Q: What does HISS give for a Niᵢ center in alpha-Al₂O₃ (spin state with total moment 0 μB for defect charge 0 and 1 μB for defect charge -1) (remark: one charge is never the lowest (negative U); such values missed their lab check)?
A: The E_rel (q = 0, from the q = -1 geometry) is 2.00 eV, the mean number of phonons emitted (Huang–Rhys factor) on relaxing in charge state 0 from the charge -1 geometry is 55, the 1D effective phonon energy ħΩ, charge 0, 0/-1 CCD is 32 meV, the 1D effective phonon energy ħΩ, charge -1, 0/-1 CCD is 34 meV and the luminescence band width at 0 K for capture of a hole by the defect with charge -1 is 0.69 eV.

Task: estimate the rev-vdW-DF2 result for SiH₃ adsorbed on Si-terminated RhSi(011) (MnP type, axes b < a < c) carrying 10.1 preadsorbed F per nm² (periodic surface cell of 1.58 square nanometres) (remark: the surface itself rearranges; the layer rearranges into a lower form than its reference; the layer has a lower arrangement that the search missed; may include a further rebuilding of the surface).
Answer: minimum bond length from adsorbed-species silicon to surface rhodium 2.35 Å, minimum bond length from adsorbed-species hydrogen to surface rhodium 1.74 Å and length of the longest Si-H bond within the adsorbed species 1.67 Å

Q: What does BEEF-vdW on rev-vdW-DF2 geometries give for an ordered monolayer of the thiol C18H38S (R-SH → RS* + ½ H2, R = octadecyl) on clean ZrN(100) (packing density 3.18 molecules/nm², 1 per supercell) (remark: not checked against measurements)?
A: The energy of reaction per attached molecule starting from the unfunctionalised substrate and the gas (negative if downhill) is -2.71 eV and the work function Φ of the uncoated substrate is 2.71 eV.

Q: What does r2SCAN+rVV10 on r2SCAN geometries give for decohesion at a (111) layer of interstitial hydrogen atoms in Ir (Fm3̄m, No. 225) (H areal density 5.21 nm⁻², i.e. 1 per 3 in-plane primitive cells, uncharged cell, interlayer spacing 2.22 Å at the cut) (remark: not checked against measurements)?
A: The relaxed cleavage energy (sum over both faces) is 4.56 J/m².

Task: estimate the PBEsol result for the band of the umbrella of CH3 bonded to O (one mode per cell) at the reacting site before the step OMe* → H2C=O* + H* (earlier: OMe is adsorbed alone) on clean Ru(0001) surface (slab model with a cell area of 1.0 nm²) (remark: not checked against measurements).
Answer: infrared intensity I_⊥ (per cell, field perpendicular to the surface plane) 1.8 km/mol

Task: estimate the r2SCAN result for monoclinic (P21/c) ZrO2 with Ba on 3.12% of the cation sites and W on 3.12% of the cation sites (stress-free, one quasi-random Zr30BaWO64 cell).
Answer: orientationally averaged static dielectric constant, clamped cell 21.9, smallest principal component of the clamped static dielectric tensor 17.7, intermediate principal clamped static permittivity ε^S 23.1 and largest principal static relative permittivity ε^S 24.9

Task: estimate the optB88-vdW//rev-vdW-DF2 result for the reaction Cu(dmap)2* → Cu(dmap)* + dmap* on Al-terminated θ-CuAl2(001) precovered with 2.7 CH3CH(CH2)CH3 per nm² (1.83 nm² cell, dmap: 1-dimethylamino-2-propoxide) (remark: the same calculation in rev-vdW-DF2 missed its lab check on clean surfaces' barriers; the surface itself rearranges; the layer rearranges into a higher form than its reference, and a lower one may exist; the search may have missed a lower arrangement of the layer).
Answer: energy barrier for the surface reaction from the adsorbed initial state 0.02 eV

Task: estimate the r2SCAN result for an O atom (bonded to 4 In; 3.56 Å from the defect) at interstitial H (charge +1; as a hydroxyl; nearest metals Zn at 2.5 Å, In at 2.6 Å, In at 2.7 Å, In at 2.9 Å and In at 3.1 Å) in amorphous oxide of In and Zn in the atomic ratio 5:1 (remark: not checked against measurements; a learned potential made the glass; without the cell's charged background, about 0.2 eV higher per unit of positive charge; with the core hole its sign may differ).
Answer: initial-state contribution to the O 1s binding energy shift from the average over O atoms in the defect-free film -0.02 eV and initial-state chemical shift of the O 1s XPS binding energy from the same atom's defect-free value -0.11 eV